* HfZrSe2Te2 (C2/m, no. 12), -0.8% biaxial strain in the (100) plane: r2SCAN+D3(BJ) softest optical mode frequency at q = 0 (negative if unstable) 62.08 cm⁻¹
* CaTl2Cl4 (C2/m, no. 12): r2SCAN m_e* 0.59 m_0
* GeSi2 (P-3m1, no. 164), at 1 GPa: PBEsol V/N 20.6 Å3/atom
* CaMgSe2 (Cmcm, no. 63): PBEsol m_e* 0.23 m_0
* ScInN2 (C2/m, no. 12): MACE-MPA-0 (machine-learned potential) V/N 12.2 Å3/atom
* Mo3Cr (Immm, no. 71), -1% biaxial strain in the (001) plane: r2SCAN (remark: without LO-TO splitting) highest phonon wavenumber at q = 0 (without LO–TO splitting) 283 cm⁻¹
* CaLi2As2 (P-3m1, no. 164), on the lattice of CaCu2As2: r2SCAN average DOS within approximately ±0.2 eV of the Fermi level 0.737 states/eV per atom, polarization-averaged intraband plasma energy 4.303 eV, in-plane Drude plasma frequency 4.903 eV, bare c-axis plasma frequency ω_p,c 2.732 eV, bulk resistivity × MFP, directional mean 12.16 10⁻¹⁶ Ω m², in-plane ρ_0 × λ (⊥ c) 9.399 10⁻¹⁶ Ω m²
* AlGeSe (R-3m): rev-vdW-DF2 D_calc 4.021 g/cm3, mean nearest-neighbour distance 2.456 Å, a 3.884 Å, lattice parameter c 33.86 Å, mean distance between the selenium site and the 3 closest atoms 2.495 Å
* Sc3P2Se (Immm): PBEsol (remark: without LO-TO splitting) highest phonon wavenumber at q = 0 (without LO–TO splitting) 341 cm⁻¹
* Sr2Mg2PdPtSi4 (C222, no. 21), +0.75% biaxial strain in the (100) plane: PBEsol average DOS within approximately ±0.2 eV of the Fermi level 0.323 states/eV per atom, E_strained − E_unstrained 1.115 meV/atom, mean in-plane stress (negative in compression) 1.312 GPa
* LuPtP (Amm2, no. 38): HSE12s computed VBM–CBM gap 0.00 eV
* Sr5SSe4 (I4/mmm, no. 139): r2SCAN formation energy -2.40 eV per atom
* ScAl2N3 (I-4m2, no. 119), -1.5% uniaxial strain along [100]: RS-DDH computed min. direct gap 3.823 eV
* δ-Al3Ni2, -1% uniaxial strain along [11-20]: PBEsol (remark: without LO-TO splitting) highest phonon wavenumber at q = 0 (without LO–TO splitting) 384 cm⁻¹
* AlSb (P42/mnm), -1.5% uniaxial strain along [110]: LDA computed VBM–CBM gap 0.64 eV [observed: unstrained AlSb (F-43m): band gap 1.65 eV (300 K)]
* IrPdGeSi (Pmn2_1, no. 31): r2SCAN+rVV10 average DOS within approximately ±0.2 eV of the Fermi level 0.177 states/eV per atom